First-principles data

Crystal & Functional & Band offset VBM(film) − VBM(substrate) [eV] & Band offset CBM(film) − CBM(substrate) [eV] \\
\hline
V₂MoO₈(010)/tetragonal ZrO₂(100) heterojunction & r2SCAN+rVV10 with HSE06 band edges & 0.211 & -3.53 \\
SnF₄(001)/PbS(110) heterojunction, fit 2 & r2SCAN+rVV10 with HSE06 band edges & -5.44 & -0.342 \\
MgBe₂N₂(0001)/MgTiO₃(0001) heterojunction & r2SCAN+rVV10 with HSE06 band edges & 3.93 & 4.09 \\
hexagonal MoS₂(0001)/rhombohedral Al₂O₃(0001) heterojunction & r2SCAN+rVV10 with HSE06 band edges & 1.37 & -5.38 \\
WS₂(0001)/GaAs(110) heterojunction & r2SCAN+rVV10 with HSE06 band edges & -0.328 & -0.130 \\
HgF₂(100)/AlSb(100) heterojunction & r2SCAN+rVV10 with HSE06 band edges & -2.43 & -1.50 \\
I-42d SiO2(110) on P63mc ZnO(10-10) & r2SCAN+rVV10 with HSE06 band edges & -2.22 & 3.09 \\
CaTe(100)/CuGaS₂(110) heterojunction & r2SCAN+rVV10 with HSE06 band edges & 0.327 & 0.168 \\
cubic ZnS(110)/ScNiBi(110) heterojunction & r2SCAN+rVV10 with HSE06 band edges & -2.41 & 0.790 \\
TiO₂(110) [P4₂/mnm]/cubic GeTe(110) heterojunction, fit 2 & r2SCAN+rVV10 with HSE06 band edges & -3.28 & -0.191 \\
MgRh₂O₄(100)/AgGaS₂(101) heterojunction & r2SCAN+rVV10 with HSE06 band edges & -0.883 & -0.0370 \\
CuBr(110)/Si(110) heterojunction, fit 3 & r2SCAN+rVV10 with HSE06 band edges & -0.691 & 0.381 \\